Computed values

Task: estimate the r²SCAN result for an O atom (bonded to 2 In and 2 Zn; 3.53 Å from the defect) at an O vacancy holding one H (charge +1; as H on metal; the missing O was bonded to 4 In; nearest metals In at 2.0 Å, In at 2.3 Å, In at 2.5 Å, In at 2.9 Å and Zn at 3.4 Å) in amorphous InZnO_x (In/Zn = 5/1) (remark: such values missed their lab check; a learned potential made the glass).
Answer: nuclear quadrupole coupling constant C_Q of ¹⁷O 2.90 MHz and asymmetry ηQ of the quadrupole coupling tensor 0.72

Q: What does r²SCAN give for an O atom (bonded to 3 Ga; 3.69 Å from the defect) at interstitial H (charge +1; as a hydroxyl; nearest metals Ga at 2.3 Å, In at 2.8 Å, Ga at 3.0 Å, Zn at 3.1 Å and Ga at 3.2 Å) in a-InGaZnO (In:Ga:Zn = 1:4:1) (remark: such values missed their lab check; a learned potential made the glass; includes a lasting rearrangement of the glass)?
A: The nuclear quadrupole coupling constant C_Q of ¹⁷O is 6.44 MHz and the asymmetry ηQ of the quadrupole coupling tensor is 0.32.

Q: What does LAK on r2SCAN geometries give for an O atom (bonded to 3 In and 1 Zn; 2.64 Å from the defect) at an O vacancy holding two H (charge 0; as two H on metals; the missing O was bonded to 2 In and 2 Zn; nearest metals Zn at 2.1 Å, In at 2.3 Å, In at 2.5 Å, In at 3.0 Å and Zn at 3.3 Å) in amorphous InZnO_x (In/Zn = 2/1) (remark: such values missed their lab check; a learned potential made the glass; includes a lasting rearrangement of the glass)?
A: The nuclear quadrupole coupling constant C_Q of ¹⁷O is 3.50 MHz.

Task: estimate the HSE06 on r2SCAN geometries result for an O atom (bonded to 1 In, 1 Ga and 2 Zn at 1.87 to 2.57 Å) in amorphous In-Ga-Zn oxide (In:Ga:Zn = 2:1:2) (defect-free, quenched sample 6) (remark: such values missed their lab check; a learned potential made the glass).
Answer: nuclear quadrupole coupling constant C_Q of ¹⁷O -2.92 MHz

Q: What does r²SCAN give for an O atom (bonded to 2 Ga and 1 Zn; 2.61 Å from the defect) at an O vacancy holding two H (charge +2; as one H on metal and a hydroxyl; the missing O was bonded to 2 Ga and 2 Zn; nearest metals Ga at 1.7 Å, Ga at 2.3 Å, Zn at 2.4 Å, Zn at 2.5 Å and Ga at 3.5 Å) in amorphous GaZnO_x (Ga/Zn = 2/1) (remark: such values missed their lab check; a learned potential made the glass)?
A: The nuclear quadrupole coupling constant C_Q of ¹⁷O is 5.90 MHz and the asymmetry ηQ of the quadrupole coupling tensor is 0.26.

Task: estimate the r²SCAN result for an O atom (bonded to 1 In, 2 Ga and 1 Zn; 3.78 Å from the defect) at an O vacancy (charge 0; the missing O was bonded to 1 In, 1 Ga and 1 Zn; nearest metals Ga at 1.7 Å, In at 1.8 Å, Zn at 1.9 Å, Ga at 3.7 Å and In at 4.0 Å) in a-InGaZnO (In:Ga:Zn = 1:2:1) (remark: such values missed their lab check; a learned potential made the glass).
Answer: nuclear quadrupole coupling constant C_Q of ¹⁷O 3.96 MHz and asymmetry ηQ of the quadrupole coupling tensor 0.09

Task: estimate the r²SCAN result for an O atom (bonded to 2 In and 1 Ga; to 2 In and 2 Ga without the defect; 3.24 Å from the defect) at an O vacancy (charge 0; the missing O was bonded to 1 In and 2 Ga; nearest metals In at 1.8 Å, Ga at 1.8 Å, Ga at 2.7 Å, Ga at 3.0 Å and In at 3.6 Å) in amorphous InGaO_x (In/Ga = 2/1) (remark: such values missed their lab check; a learned potential made the glass; the structure isn't a minimum in HSE06; it may ionize in a larger cell).
Answer: nuclear quadrupole coupling constant C_Q of ¹⁷O 3.85 MHz and asymmetry ηQ of the quadrupole coupling tensor 0.76

Task: estimate the LAK on r2SCAN geometries result for an O atom (bonded to 2 In and 2 Zn; 3.28 Å from the defect) at an O vacancy with one H 2.2 Å away (charge -1; as H on metal; the missing O was bonded to 1 In and 3 Zn; the metals nearest to the vacant site are Zn at 1.6 Å, In at 1.9 Å, Zn at 2.1 Å, Zn at 2.2 Å and Zn at 3.2 Å) in amorphous InZnO_x (In/Zn = 1/3) (remark: such values missed their lab check; a learned potential made the glass; the structure isn't a minimum in HSE06; it may ionize in a larger cell; metals trap two of the electrons, and in HSE06 such forms are almost never as stable as charge +1).
Answer: nuclear quadrupole coupling constant C_Q of ¹⁷O 2.19 MHz